{"formula": "Ni2KPBr", "sg": "I4mm", "case": "at 2 GPa", "xc": "GGA-PBE", "lattice constant a [Å]": 3.640, "lattice constant c [Å]": 14.78, "density [g/cm³]": 4.535, "mean distance to the nearest neighbour [Å]": 2.523, "shortest distance from Ni to its first shell of neighbours [Å]": 2.182, "longest distance from Ni to its first shell of neighbours [Å]": 2.182}
{"formula": "matlockite-type BiOCl", "case": "uniaxial [001] strain of -2%", "lab value": "unstrained BiOCl (P4/nmm): refractive index = 2.15 (at 589 nm, 298 K); unstrained BiOCl (bismoclite, P4/nmm): size of the birefringence = 0.03 (at 589 nm)", "xc": "PBE+D3(BJ)", "lowest optical phonon at the zone centre (negative if imaginary) [cm⁻¹]": 70.55, "mean electronic relative permittivity": 6.264, "long-wavelength refractive index (mean over directions)": 2.503, "birefringence (extraordinary less ordinary index)": -0.243}